crystal & space group & case & functional & result \\
\hline
BaSrTi2O6 & Fm-3m & -3% uniaxial strain along [111] & PET-OMat-S (machine-learned potential) & strain energy per atom 10.37 meV/atom; σ (uniaxial, tension positive) -8.838 GPa \\
monoclinic ordered Hf$_{0.5}$Ti$_{0.5}$O$_2$ & C2, No. 5 & ε$_{biax}$ = -2% in the (001) plane & optB88-vdW & strain energy per atom 7.134 meV/atom; average in-plane stress (σ$_{xx}$ + σ$_{yy}$)/2 (tensile > 0) -3.991 GPa \\
alpha-silicon nitride & - & ε$_{biax}$ = +3% in the (0001) plane & DFT-LDA & strain energy per atom 27.50 meV/atom; average in-plane stress (σ$_{xx}$ + σ$_{yy}$)/2 (tensile > 0) 13.75 GPa \\
monoclinic HfSeTe & P2/m, No. 10 & +2.4% axial strain along [100] at fixed cross-section & vdW-DF-cx & strain energy per atom 2.184 meV/atom; σ (uniaxial, tension positive) 0.896 GPa \\
2H-silicon carbide & P6$_3$mc, No. 186 & ε$_{biax}$ = +1% in the (0001) plane & GFN1-xTB (tight binding) & strain energy per atom 3.389 meV/atom; average in-plane stress (σ$_{xx}$ + σ$_{yy}$)/2 (tensile > 0) 4.723 GPa \\
trigonal GeSi$_5$ & P3m1, No. 156 & ε$_{biax}$ = +2% in the (0001) plane & PET-OMAD-S (machine-learned potential) & strain energy per atom 9.430 meV/atom; average in-plane stress (σ$_{xx}$ + σ$_{yy}$)/2 (tensile > 0) 3.653 GPa \\
Ge2Si3 & C2/m & -2% biaxial strain in the (001) plane & Tersoff (force field) & strain energy per atom 9.148 meV/atom; average in-plane stress (σ$_{xx}$ + σ$_{yy}$)/2 (tensile > 0) -3.561 GPa \\
Na2CdSnSe4 & C2/m & -2.25% biaxial strain in the (010) plane, other dimensions held & PET-OMAD-S (machine-learned potential) & strain energy per atom 7.084 meV/atom; average in-plane stress (σ$_{xx}$ + σ$_{yy}$)/2 (tensile > 0) -2.238 GPa \\